Crystal; Symmetry; Case; Method; Result
YPd₂Al; P6₃/mmc; +3.38% shear strain between [11-20] and [1-100]; vdW-DF-cx; "density of states within about 0.2 eV of the Fermi energy 0.548 states/eV per atom; energy difference ΔE with respect to the unstrained lattice 2.496 meV atom⁻¹; τ 1.309 GPa"
Pd₂Cd₃; P-3m1; -; r2SCAN+rVV10; density of states within about 0.2 eV of the Fermi energy 0.353 states/eV per atom
LaPtAsF; P4/nmm; -; r²SCAN; density of states within about 0.2 eV of the Fermi energy 0.784 states/eV per atom
ordered Hf₀.₅Zr₀.₅SeTe; Cm; -; r2SCAN+D3(BJ); density of states within about 0.2 eV of the Fermi energy 0.101 states/eV per atom
Ru₂PtIn; I4/mmm; -; HSE; "density of states within about 0.2 eV of the Fermi energy 0.777 states/eV per atom; ⟨vF⟩ 3.738 10⁵ m/s"
Hf₄AsC₂S; P-6m2; on the lattice of Hf4AuC2S; HSE; density of states within about 0.2 eV of the Fermi energy 0.222 states/eV per atom
ZrNb₃C₂N₂; P4/mmm; -; r²SCAN; density of states within about 0.2 eV of the Fermi energy 0.376 states/eV per atom
CaPdAg₄; F-43m; -1% biaxial strain in the (111) plane; HSE; "density of states within about 0.2 eV of the Fermi energy 0.248 states/eV per atom; energy difference ΔE with respect to the unstrained lattice 1.623 meV atom⁻¹; mean in-plane normal stress in the tension-positive convention -1.393 GPa"